First-principles data

When an N atom (in NH; bonded to H, and to C and Si of the surface; accepting an H bond from O, donating an H bond to O) of reacted NH (turned into CH4N (with CH3 from the slab, on Si)) on (101) surface of α-cristobalite SiO2 bearing 2.4 trimethylsiloxy and 2.4 OH groups per square nanometer (coverage 0.61 × 10¹⁴ cm⁻²) is calculated with r²SCAN ΔSCF on r²SCAN+rVV10 geometries (remark: not checked against measurements; one of several forms of this termination; other products may be lower), the N 1s BE shift from N with 3 bonded H neighbors in NH3 vapor is -2.00 eV, the N 1s binding-energy shift excluding final-state relaxation, relative to N coordinated to 3 H in gaseous NH3 is 0.28 eV and the N 1s core-level shift minus its initial-state part, relative to N bonded to 3 H in gas-phase NH3 is -2.28 eV.

When an N atom (bonded to 2 C and Mo) of intact adsorbed Mo(NMe2)4 on bare Mo(110) (coverage 0.89 per nm²) is calculated with RPBE ΔSCF on r²SCAN+rVV10 geometries (remark: not checked against measurements; partly dissociated, with a bond stretched by over 18%), the core-level N 1s binding-energy shift (relative to N bonded to 2 C and Mo in gaseous Mo(NMe2)4, after adding the adsorbate-free surface's work function) is -0.64 eV.

We ran PBEsol ΔSCF on r²SCAN geometries on B on N's site next to O on N's site in h-BN in P63/mmc (at the measured lattice, charge -1, atom: N with 3 B at 1.42 to 1.53 Å, 2.8 Å from the defect) (remark: such values missed their lab check) and found that its N 1s core-electron binding energy shift (ΔCEBE) relative to the pristine lattice is -1.73 eV.